{"compound": "Ga2Rh2Sr", "space_group": "Fddd", "system": "electrons", "method": "HSE06 + spin-orbit coupling", "thermopower S with 1e+18 carriers/cm³ at 900 K [uV/K]": -48, "thermopower S with 1e+19 carriers/cm³ at 900 K [uV/K]": -59, "thermopower S with 1e+20 carriers/cm³ at 900 K [uV/K]": -145, "thermopower S with 1e+21 carriers/cm³ at 900 K [uV/K]": -150}